Relaxed structures from a DFT study of these cases:
- an O vacancy with added H near the interface of monoclinic HfO2(001) on amorphous SiO2
- an O vacancy near the interface of monoclinic HfO2(001) on amorphous SiO2

They can include metastable forms and reference structures, such as a clean host or a free molecule. Learned potentials proposed many of the starting structures, and made any amorphous part.

A periodic cell (HHf50O177Si39, net moment 1 μB), relaxed in r2SCAN:
267
Lattice="11.4649 0 0 0.1224 11.5557 0 0 0 26.6217" pbc="T T T"
O 10.483 1.837 0.122
O 0.526 4.082 0.064
O 2.863 8.644 0.097
O 7.921 8.835 0.13
O 3.439 11.322 0.105
O 1.154 6.734 0.205
O 6.137 4.167 0.319
O 2.768 2.295 0.528
O 9.62 5.296 0.533
O 0.571 9.306 0.517
O 7.44 0.247 0.64
Hf 5.665 11.403 0.702
O 5.434 7.013 0.778
Hf 3.522 6.777 0.961
Hf 9.979 9.012 0.991
Hf 0.769 2.226 1.239
Hf 7.745 4.485 1.26
Hf 9.11 0.782 1.421
Hf 4.711 3.192 1.402
Hf 0.112 5.581 1.591
Hf 2.387 10.092 1.563
Hf 6.802 7.987 1.697
O 1.174 0.308 1.794
O 8.29 2.678 1.826
O 3.586 4.892 1.761
O 5.832 9.727 1.908
O 10.609 7.348 2.017
O 5.452 1.439 2.378
O 10.111 10.681 2.418
O 7.726 6.159 2.477
O 0.891 3.767 2.557
O 3.267 8.347 2.579
O 8.594 8.662 2.749
O 10.797 1.737 2.76
O 6.275 4.013 2.838
O 1.654 6.268 2.829
O 3.832 10.957 2.804
O 10.304 5.104 3.241
O 8.122 0.547 3.307
O 3.525 2.845 3.255
O 1.221 9.725 3.283
O 5.871 7.575 3.519
Hf 7.115 2.281 3.704
Hf 2.594 4.611 3.712
Hf 9.47 6.959 3.732
Hf 0.308 11.545 3.676
Hf 4.811 9.339 3.77
Hf 3.947 1.043 4.052
Hf 1.744 7.923 4.143
Hf 8.642 10.292 4.123
Hf 10.837 3.342 4.17
Hf 6.297 5.678 4.189
O 1.911 0.769 4.431
O 8.831 3.025 4.518
O 4.297 5.391 4.481
O 6.629 10.02 4.48
O 11.2 7.543 4.587
O 5.841 1.298 5.055
O 1.287 3.618 5.115
O 8.195 5.915 5.131
O 10.523 10.536 5.073
O 3.619 8.231 5.175
O 11.121 1.45 5.367
O 6.569 3.758 5.396
O 2.034 6.062 5.424
O 8.925 8.374 5.409
O 4.346 10.704 5.38
O 3.569 2.004 5.94
O 1.332 8.961 5.936
O 10.471 4.367 5.975
O 8.252 11.276 5.963
O 5.932 6.565 6.084
Hf 1.565 1.705 6.312
Hf 6.252 10.936 6.329
Hf 8.45 4.033 6.356
Hf 3.9 6.332 6.39
Hf 10.823 8.604 6.375
Hf 9.875 0.393 6.745
Hf 5.297 2.715 6.739
Hf 0.75 5.038 6.798
Hf 7.666 7.344 6.822
Hf 3.074 9.632 6.767
O 4.307 4.482 7.122
O 6.678 9.114 7.138
O 2.105 11.421 7.079
O 8.938 2.209 7.15
O 11.294 6.838 7.26
O 6.18 1.011 7.688
O 1.621 3.322 7.725
O 10.848 10.252 7.684
O 8.549 5.635 7.78
O 3.972 7.931 7.785
O 0.065 1.255 7.986
O 6.988 3.601 7.986
O 2.417 5.888 8.046
O 4.733 10.49 7.983
O 9.325 8.176 8.089
O 1.959 9.263 8.523
O 8.803 0.061 8.581
O 4.271 2.397 8.598
O 11.126 4.675 8.63
O 6.66 7.046 8.714
Hf 7.86 1.848 8.922
Hf 1.038 11.073 8.922
Hf 3.296 4.171 8.974
Hf 5.618 8.801 9.007
Hf 10.218 6.492 9.095
Hf 4.646 0.538 9.347
Hf 0.099 2.856 9.379
Hf 7.102 5.192 9.413
Hf 9.338 9.811 9.431
Hf 2.482 7.523 9.451
O 2.638 0.244 9.718
O 5.087 4.913 9.765
O 7.336 9.555 9.778
O 9.585 2.428 9.876
O 0.517 7.028 9.965
O 6.545 0.819 10.292
O 1.977 3.096 10.311
O 11.227 10.084 10.267
O 8.969 5.347 10.4
O 4.388 7.709 10.398
O 7.287 3.294 10.529
O 0.388 0.94 10.608
O 2.826 5.526 10.639
O 5.042 10.193 10.613
O 9.669 7.9 10.793
O 2.091 8.798 11.089
O 4.244 1.519 11.151
O 11.21 3.829 11.263
O 8.952 10.858 11.267
Hf 2.227 1.258 11.548
O 6.739 6.106 11.478
Hf 9.163 3.609 11.592
Hf 4.742 5.899 11.567
Hf 6.961 10.444 11.662
Hf 6.072 2.193 11.812
Hf 0.148 8.164 11.768
Hf 1.486 4.569 12.016
Hf 10.763 11.41 11.961
Hf 3.711 9.355 12.104
H 2.891 11.104 12.126
O 5.027 3.94 12.392
Hf 8.393 7.036 12.386
O 7.387 8.728 12.423
O 1.54 6.746 12.601
O 9.621 1.575 12.849
O 2.531 2.914 12.819
O 11.158 9.735 12.809
O 7.135 0.62 12.918
O 7.607 3.018 13.027
O 4.12 7.45 12.965
O 9.304 4.919 13.105
O 5.208 10.652 13.126
O 0.787 0.745 13.188
O 10.512 7.008 13.171
O 3.281 5.19 13.354
Si 3.933 3.403 13.528
O 4.875 1.854 13.575
Si 2.785 6.742 13.649
Si 8.205 1.641 13.654
O 0.428 4.691 13.666
O 2.441 9.323 13.71
Si 10.562 5.531 13.951
Si 4.881 0.305 14.201
O 8.121 6.958 14.369
Si 0.186 0.884 14.731
O 3.401 0.19 14.794
O 10.565 11.303 14.878
O 3.811 3.481 15.11
O 2.402 7.25 15.14
Si 1.941 8.848 15.161
O 8.093 1.61 15.271
O 0.351 8.976 15.449
O 9.151 9.127 15.447
O 5.892 0.294 15.458
O 10.4 5.388 15.556
Si 8.315 7.75 15.746
Si 10.524 9.913 15.768
O 1.189 0.472 15.951
Si 6.778 1.401 16.241
Si 2.768 11.358 16.157
O 2.675 9.747 16.306
O 5.995 2.815 16.43
O 6.859 8.021 16.375
Si 4.598 3.643 16.492
O 4.789 5.234 16.687
O 9.06 6.968 16.982
Si 10.27 5.909 17.078
O 10.515 10.312 17.337
O 3.386 0.433 17.438
O 0.16 6.676 17.539
O 3.584 3.09 17.609
O 4.607 7.758 17.574
O 7.131 0.829 17.706
Si 6.106 8.377 17.744
Si 4.215 6.205 17.856
O 6.262 9.966 17.879
O 2.638 6.037 18.059
O 10.034 4.742 18.216
Si 3.139 1.744 18.364
O 1.578 1.802 18.732
Si 1.23 6.423 18.726
Si 7.074 11.095 18.695
Si 10.197 10.596 18.889
O 6.665 7.728 19.142
O 8.584 10.669 19.133
O 4.992 5.701 19.185
O 10.818 0.409 19.322
O 4.097 1.647 19.637
O 1.41 7.744 19.622
Si 10.735 4.42 19.677
O 0.676 5.228 19.673
Si 0.423 1.506 19.827
O 10.832 9.416 19.809
O 11.038 2.866 19.978
Si 6.146 6.464 20.012
O 6.108 11.356 19.97
O 7.39 5.49 20.303
O 1.88 10.152 20.443
Si 0.779 8.952 20.461
Si 4.904 0.757 20.701
O 9.81 4.897 20.923
O 1.195 1.013 21.192
O 5.447 6.835 21.441
O 5.869 1.731 21.539
Si 8.336 5.053 21.541
O 3.721 0.008 21.564
Si 2.232 11.263 21.583
O 5.214 4.206 21.964
O 0.547 8.53 22.016
O 7.751 3.641 22.15
Si 6.255 3.033 22.382
Si 5.024 5.716 22.535
O 8.301 6.233 22.679
O 1.733 10.628 23.017
O 3.538 5.839 23.1
Si 0.751 9.355 23.396
O 5.999 5.841 23.822
O 6.061 2.516 23.917
Si 7.388 6.616 23.982
O 10.781 9.828 23.952
O 10.11 0.705 24.349
O 7.095 8.173 24.268
O 11.236 2.982 24.428
O 1.7 4.691 24.366
O 8.274 10.404 24.515
O 3.528 1.438 24.601
Si 3.213 5.188 24.559
O 1.328 8.415 24.585
O 10.7 5.498 24.767
Si 9.802 10.763 24.816
Si 4.805 2.445 24.913
O 4.128 3.901 24.944
Si 0.328 4.36 25.075
Si 11.082 1.611 25.221
O 8.131 6.021 25.299
Si 7.261 9.413 25.313
O 1.117 1.062 25.682
O 3.441 6.237 25.71
O 5.929 10.201 25.732
Si 9.668 6.211 25.781
Si 2.753 1.093 25.988
O 10.12 7.723 26.012
Si 1.365 8.218 26.188
O 5.21 1.835 26.384
O 9.964 10.761 26.436

A periodic cell (HHf50O177Si39, charge -1), relaxed in r2SCAN:
267
Lattice="11.4649 0 0 0.1224 11.5557 0 0 0 26.6217" pbc="T T T"
O 10.488 1.841 0.104
O 0.534 4.086 0.054
O 2.868 8.651 0.087
O 7.93 8.843 0.118
O 3.448 11.326 0.094
O 1.159 6.737 0.201
O 6.14 4.173 0.303
O 2.77 2.3 0.517
O 9.637 5.297 0.532
O 0.576 9.312 0.516
O 7.447 0.256 0.616
Hf 5.672 11.412 0.696
O 5.438 7.022 0.761
Hf 3.527 6.786 0.965
Hf 9.983 9.02 0.987
Hf 0.771 2.234 1.232
Hf 7.747 4.494 1.247
Hf 9.114 0.791 1.409
Hf 4.719 3.199 1.397
Hf 0.122 5.587 1.593
Hf 2.396 10.1 1.559
O 3.594 4.898 1.747
Hf 6.807 7.994 1.688
O 1.179 0.315 1.776
O 8.298 2.688 1.804
O 5.843 9.738 1.891
O 10.616 7.356 2.003
O 5.459 1.442 2.357
O 10.119 10.69 2.398
O 0.902 3.773 2.549
O 7.733 6.168 2.462
O 3.275 8.357 2.561
O 10.8 1.748 2.74
O 8.601 8.671 2.73
O 6.283 4.019 2.822
O 1.669 6.277 2.816
O 3.842 10.968 2.79
O 3.544 2.861 3.246
O 10.319 5.119 3.237
O 8.128 0.558 3.285
O 1.238 9.742 3.284
O 5.876 7.586 3.499
Hf 0.196 0.007 3.667
Hf 7.128 2.294 3.697
Hf 2.602 4.621 3.711
Hf 9.478 6.973 3.727
Hf 4.819 9.353 3.762
Hf 3.957 1.055 4.047
Hf 1.751 7.933 4.141
Hf 8.65 10.302 4.113
Hf 10.846 3.352 4.168
Hf 6.305 5.69 4.184
O 1.92 0.799 4.403
O 8.84 3.037 4.502
O 4.306 5.4 4.464
O 6.636 10.028 4.465
O 11.207 7.565 4.566
O 5.852 1.32 5.032
O 10.534 10.55 5.047
O 1.299 3.632 5.109
O 8.209 5.929 5.117
O 3.624 8.255 5.147
O 11.128 1.464 5.337
O 6.588 3.785 5.383
O 2.042 6.074 5.409
O 8.931 8.39 5.386
O 4.36 10.725 5.367
O 3.579 2.018 5.931
O 1.345 8.94 5.949
O 8.262 11.288 5.936
O 10.483 4.37 5.967
O 5.936 6.588 6.054
Hf 1.568 1.725 6.304
Hf 6.265 10.943 6.324
Hf 8.464 4.043 6.361
Hf 3.901 6.355 6.383
Hf 10.826 8.617 6.371
Hf 9.891 0.404 6.731
Hf 5.306 2.752 6.725
Hf 0.76 5.054 6.809
Hf 7.674 7.347 6.812
Hf 3.081 9.655 6.758
O 2.075 11.421 7.016
O 8.941 2.217 7.132
O 4.332 4.524 7.119
O 6.695 9.122 7.126
O 11.285 6.844 7.236
O 10.869 10.27 7.646
O 6.192 1.035 7.652
O 1.644 3.334 7.725
O 3.97 7.958 7.733
O 8.557 5.64 7.768
O 0.067 1.286 7.943
O 7.001 3.616 7.987
O 2.424 5.905 8.034
O 4.759 10.507 7.966
O 9.319 8.187 8.061
O 8.791 0.055 8.542
O 4.326 2.462 8.566
O 11.138 4.689 8.622
O 2.025 9.329 8.559
O 6.661 7.035 8.681
Hf 7.876 1.858 8.923
Hf 1.064 11.118 8.909
Hf 3.304 4.2 8.99
Hf 5.596 8.779 8.991
Hf 10.205 6.492 9.084
Hf 4.684 0.603 9.285
Hf 0.149 2.868 9.39
Hf 7.088 5.195 9.439
Hf 9.293 9.813 9.415
O 2.675 0.434 9.539
Hf 2.481 7.545 9.477
O 5.086 4.891 9.825
O 7.28 9.528 9.805
O 9.611 2.422 9.863
O 0.495 7.064 9.925
O 11.201 10.104 10.193
O 6.565 0.819 10.258
O 2.015 3.134 10.327
O 4.432 7.606 10.27
O 8.962 5.34 10.396
O 0.398 0.996 10.531
O 7.311 3.285 10.53
O 2.795 5.572 10.629
O 4.945 10.216 10.635
O 9.651 7.881 10.757
O 4.3 1.566 11.093
O 2.091 8.7 11.146
O 8.915 10.869 11.205
O 11.239 3.849 11.262
H 2.122 10.842 11.388
Hf 2.304 1.179 11.539
O 6.724 6.123 11.499
Hf 9.193 3.593 11.59
Hf 4.706 5.968 11.575
Hf 0.104 8.179 11.725
Hf 6.948 10.408 11.716
Hf 6.099 2.184 11.814
Hf 10.734 11.474 11.824
Hf 1.542 4.564 12.045
Hf 3.596 9.78 12.105
O 5.02 3.911 12.416
Hf 8.404 7.005 12.406
O 7.535 8.736 12.455
O 1.43 6.802 12.623
O 11.066 9.789 12.724
O 7.172 0.627 12.848
O 9.627 1.574 12.812
O 2.559 2.921 12.843
O 3.95 7.82 12.894
O 3.285 0.065 13.01
O 7.626 3.028 13.033
O 0.726 0.645 13.066
O 9.336 4.906 13.095
O 3.357 5.429 13.244
O 10.482 7.026 13.195
O 5.393 10.416 13.239
Si 4.019 3.207 13.524
Si 2.757 6.909 13.538
Si 8.216 1.635 13.631
O 4.907 1.786 13.648
O 0.457 4.702 13.677
Si 10.582 5.529 13.943
O 1.807 9.812 14.101
Si 4.664 0.118 14.195
O 8.106 6.899 14.399
Si 0.993 11.291 14.379
O 3.828 3.609 15.047
O 2.434 7.407 15.049
O 10.987 11.014 15.043
O 8.113 1.581 15.246
O 5.928 0.235 15.333
O 10.395 5.343 15.548
Si 1.927 8.881 15.476
O 9.278 8.983 15.529
O 1.752 0.414 15.558
Si 8.338 7.661 15.781
Si 10.583 9.781 16.024
Si 3.315 11.291 15.998
O 0.443 8.827 16.101
Si 6.749 1.325 16.157
O 5.94 2.734 16.397
O 6.898 8.008 16.406
O 2.979 9.706 16.384
Si 4.579 3.614 16.462
O 4.824 5.181 16.768
O 9.03 6.84 17.029
Si 10.267 5.811 17.083
O 3.621 0.446 17.401
O 3.499 3.067 17.536
O 0.165 6.558 17.537
O 10.297 10.371 17.485
O 7.128 0.777 17.643
O 4.641 7.705 17.606
Si 6.129 8.345 17.765
Si 4.237 6.163 17.91
O 6.254 9.931 17.908
O 2.651 6.04 18.102
O 10.056 4.654 18.237
Si 3.135 1.698 18.301
O 1.557 1.591 18.64
Si 1.223 6.407 18.74
Si 7.017 11.113 18.693
Si 10.079 10.625 19.049
O 6.696 7.701 19.163
O 4.989 5.687 19.262
O 8.477 10.722 19.311
O 10.744 0.413 19.463
O 1.343 7.775 19.574
O 3.992 1.72 19.661
Si 10.766 4.393 19.7
O 0.679 5.249 19.732
Si 0.45 1.461 19.82
O 10.752 9.421 19.913
O 5.994 11.41 19.907
O 11.15 2.862 19.978
Si 6.171 6.453 20.045
O 7.41 5.469 20.323
O 1.837 10.152 20.447
Si 0.737 8.95 20.475
Si 4.834 0.806 20.68
O 9.822 4.837 20.945
O 1.227 1.023 21.196
O 5.827 1.752 21.52
O 5.496 6.852 21.48
O 3.705 0.004 21.563
Si 8.35 5.02 21.558
Si 2.223 11.254 21.586
O 5.225 4.226 21.978
O 0.567 8.493 22.028
O 7.753 3.61 22.159
Si 6.245 3.031 22.38
Si 5.041 5.731 22.559
O 8.315 6.198 22.699
O 1.727 10.616 23.019
O 3.548 5.861 23.103
Si 0.751 9.339 23.397
O 6.058 2.504 23.911
O 6.007 5.841 23.853
O 10.774 9.818 23.932
Si 7.401 6.61 23.995
O 10.126 0.702 24.33
O 7.118 8.173 24.259
O 11.247 2.984 24.417
O 1.7 4.703 24.351
O 8.277 10.413 24.5
O 3.526 1.442 24.592
Si 3.213 5.199 24.557
O 1.327 8.409 24.589
O 10.7 5.497 24.76
Si 9.808 10.763 24.801
Si 4.801 2.448 24.907
O 4.127 3.905 24.924
Si 0.333 4.363 25.068
Si 11.091 1.61 25.208
O 8.138 6.024 25.318
Si 7.268 9.419 25.303
O 1.123 1.058 25.666
O 3.441 6.24 25.71
O 5.934 10.205 25.718
Si 9.681 6.215 25.785
Si 2.756 1.095 25.982
O 10.13 7.728 26.001
Si 1.369 8.221 26.192
O 5.209 1.843 26.374
O 9.975 10.762 26.417

A periodic cell (HHf50O177Si39, charge +3), relaxed in r2SCAN:
267
Lattice="11.4649 0 0 0.1224 11.5557 0 0 0 26.6217" pbc="T T T"
O 0.54 4.075 0.04
O 10.482 1.837 0.097
O 2.886 8.635 0.082
O 7.939 8.847 0.117
O 3.436 11.311 0.097
O 1.185 6.729 0.207
O 6.114 4.149 0.3
O 2.777 2.284 0.513
O 0.592 9.303 0.496
O 7.444 0.251 0.627
O 9.65 5.283 0.551
Hf 5.674 11.393 0.644
O 5.478 6.994 0.745
Hf 3.563 6.771 0.899
Hf 9.998 9.012 0.955
Hf 0.775 2.23 1.2
Hf 7.736 4.494 1.212
Hf 9.12 0.785 1.383
Hf 4.695 3.179 1.365
Hf 2.395 10.087 1.533
Hf 0.132 5.579 1.561
Hf 6.824 7.997 1.661
O 1.184 0.308 1.793
O 8.287 2.689 1.809
O 3.591 4.901 1.76
O 5.83 9.723 1.888
O 10.638 7.357 2.016
O 5.46 1.453 2.38
O 10.124 10.692 2.414
O 0.901 3.769 2.538
O 7.746 6.162 2.46
O 3.275 8.347 2.571
O 10.807 1.746 2.743
O 8.609 8.669 2.727
O 6.285 4.03 2.82
O 1.645 6.268 2.849
O 3.831 10.96 2.797
O 3.506 2.834 3.232
O 10.323 5.11 3.243
O 8.131 0.554 3.288
O 1.224 9.72 3.273
O 5.879 7.572 3.496
Hf 0.322 11.544 3.637
Hf 7.123 2.285 3.652
Hf 2.607 4.611 3.673
Hf 9.492 6.959 3.684
Hf 4.821 9.338 3.727
Hf 3.959 1.045 4.014
Hf 10.847 3.346 4.128
Hf 6.311 5.684 4.14
Hf 1.761 7.928 4.11
Hf 8.661 10.301 4.078
O 1.925 0.75 4.455
O 8.839 3.03 4.514
O 4.312 5.378 4.488
O 6.645 10.03 4.457
O 11.22 7.545 4.593
O 5.847 1.295 5.05
O 1.29 3.618 5.11
O 8.204 5.911 5.12
O 10.537 10.53 5.078
O 3.634 8.225 5.174
O 11.13 1.455 5.353
O 6.571 3.758 5.391
O 2.049 6.064 5.434
O 8.934 8.372 5.38
O 4.352 10.698 5.363
O 3.58 2.046 5.922
O 1.356 8.995 5.94
O 8.27 11.301 5.939
O 10.482 4.382 5.97
O 5.95 6.582 6.061
Hf 1.58 1.729 6.27
Hf 8.464 4.044 6.312
Hf 3.931 6.346 6.34
Hf 10.843 8.622 6.319
Hf 6.271 10.966 6.262
Hf 9.893 0.409 6.702
Hf 5.309 2.724 6.699
Hf 3.104 9.641 6.736
Hf 0.75 5.061 6.75
Hf 7.699 7.332 6.751
O 6.705 9.115 7.099
O 2.177 11.455 7.145
O 8.967 2.233 7.157
O 4.348 4.51 7.164
O 11.318 6.866 7.266
O 6.193 1.042 7.683
O 1.626 3.372 7.732
O 10.888 10.268 7.707
O 8.572 5.657 7.778
O 4.003 7.944 7.789
O 4.77 10.515 7.942
O 0.096 1.28 7.961
O 7 3.621 7.991
O 9.335 8.201 8.04
O 2.439 5.93 8.051
O 8.823 0.075 8.543
O 4.226 2.376 8.596
O 11.128 4.723 8.641
O 1.995 9.258 8.565
O 6.647 7.02 8.699
Hf 7.879 1.858 8.883
Hf 3.309 4.184 8.932
Hf 5.695 8.801 8.886
Hf 1.069 11.073 8.88
Hf 10.202 6.519 9.036
Hf 4.682 0.543 9.291
Hf 0.08 2.896 9.324
Hf 7.087 5.184 9.395
Hf 2.505 7.493 9.392
Hf 9.397 9.823 9.352
O 7.414 9.543 9.722
O 2.682 0.089 9.875
O 9.593 2.437 9.898
O 5.082 4.872 9.856
O 0.547 7.123 9.96
O 6.536 0.819 10.271
O 1.991 3.069 10.31
O 11.277 10.087 10.326
O 8.931 5.374 10.399
O 4.375 7.725 10.447
O 0.372 1.012 10.521
O 7.283 3.283 10.541
O 5.139 10.161 10.488
O 2.807 5.524 10.628
O 9.689 7.897 10.738
O 8.966 11.001 11.132
O 4.26 1.48 11.171
O 11.24 3.84 11.27
O 2.125 9.024 11.286
Hf 2.242 1.375 11.404
Hf 9.178 3.68 11.57
Hf 4.718 5.8 11.645
O 6.692 6.112 11.563
Hf 7.037 10.47 11.56
Hf 0.14 8.191 11.679
Hf 10.585 0.043 11.814
Hf 6.124 2.168 11.818
Hf 3.951 9.222 11.856
Hf 1.511 4.597 12.055
Hf 8.386 7.039 12.378
O 7.47 8.788 12.387
O 4.994 3.823 12.49
O 1.526 6.863 12.531
O 10.73 9.756 12.761
O 7.197 0.628 12.898
O 9.701 1.556 12.903
O 2.513 2.881 12.857
O 0.998 0.39 12.963
O 7.665 3.015 13.019
O 4.072 7.597 13.039
O 5.232 10.615 12.952
O 9.339 4.992 13.078
O 10.527 7.108 13.168
O 3.265 5.311 13.297
H 10.152 9.551 13.508
O 4.791 1.634 13.639
Si 3.963 3.122 13.585
Si 2.731 6.812 13.622
Si 8.262 1.651 13.68
O 0.456 4.824 13.667
Si 10.562 5.621 13.97
Si 5.029 0.08 14.234
O 1.66 9.74 14.2
O 8.154 6.997 14.354
Si 0.965 11.234 14.432
O 10.885 11.044 14.937
O 3.879 11.077 14.999
O 3.808 3.489 15.098
O 2.306 7.354 15.079
O 8.185 1.63 15.289
O 6.148 0.169 15.37
O 9.072 9.201 15.428
O 10.383 5.42 15.556
Si 1.671 8.774 15.551
O 1.556 0.394 15.695
Si 8.314 7.759 15.761
O 0.122 8.731 15.979
Si 10.419 9.873 16.017
Si 6.863 1.336 16.252
Si 2.959 11.139 16.323
O 5.952 2.679 16.373
O 6.858 7.952 16.388
Si 4.588 3.566 16.511
O 2.535 9.597 16.65
O 4.813 5.141 16.74
O 9.161 7.061 16.972
Si 10.317 5.93 17.104
O 3.503 0.355 17.54
O 0.268 6.588 17.52
O 10.251 10.495 17.46
O 3.537 2.989 17.573
O 4.646 7.686 17.602
O 7.173 0.768 17.717
Si 6.136 8.322 17.781
Si 4.275 6.133 17.919
O 6.304 9.915 17.881
O 2.697 5.991 18.129
O 10.037 4.799 18.258
Si 3.115 1.687 18.418
O 1.538 1.622 18.702
Si 1.284 6.405 18.771
Si 7.028 11.069 18.752
Si 10.086 10.633 19.072
O 5.08 5.637 19.222
O 6.722 7.685 19.16
O 8.486 10.674 19.354
O 10.733 0.414 19.512
O 1.425 7.78 19.588
O 4.022 1.713 19.726
Si 10.76 4.442 19.713
O 0.697 5.255 19.735
O 10.806 9.386 19.811
Si 0.414 1.491 19.877
O 11.094 2.888 19.935
O 5.961 11.351 19.92
Si 6.217 6.426 20.052
O 7.465 5.467 20.346
Si 0.774 8.957 20.461
O 1.834 10.193 20.453
Si 4.852 0.774 20.742
O 9.861 4.869 20.987
O 1.207 1.055 21.241
O 5.893 1.696 21.542
O 5.503 6.815 21.465
O 3.695 0.011 21.613
Si 8.384 5.009 21.597
Si 2.208 11.276 21.62
O 5.265 4.183 21.962
O 0.552 8.512 22.009
O 7.795 3.588 22.173
Si 6.29 2.999 22.385
Si 5.055 5.686 22.539
O 8.33 6.169 22.753
O 1.705 10.623 23.04
O 3.554 5.801 23.067
Si 0.745 9.329 23.393
O 6.074 2.49 23.921
O 5.995 5.809 23.856
Si 7.387 6.572 24.023
O 10.773 9.783 23.964
O 10.128 0.685 24.322
O 1.692 4.708 24.34
O 7.118 8.139 24.276
O 11.246 2.971 24.402
Si 3.216 5.164 24.522
O 8.274 10.404 24.501
O 3.532 1.407 24.582
O 1.337 8.384 24.573
O 10.68 5.478 24.762
Si 9.806 10.752 24.795
Si 4.804 2.421 24.89
O 4.109 3.868 24.937
Si 0.327 4.352 25.046
Si 11.086 1.603 25.192
Si 7.274 9.398 25.286
O 8.109 5.995 25.374
O 1.117 1.064 25.688
O 3.462 6.215 25.676
O 5.935 10.178 25.712
Si 9.669 6.188 25.79
Si 2.756 1.08 25.967
O 10.128 7.699 26.021
Si 1.386 8.207 26.169
O 5.204 1.811 26.37
O 9.968 10.764 26.425
